Crystal & Case & Method & Remark & E_vac − E_CBM [eV] \\
\hline
PbSb2Se2Te2 & sheet & GGA-PBE & doubtful & 5.36 \\
GeAsSe & atomically thin sheet, uniaxial strain εyy = -1%, y in-plane and ⊥ shortest lattice vector & GGA-PBEsol & - & 3.94 \\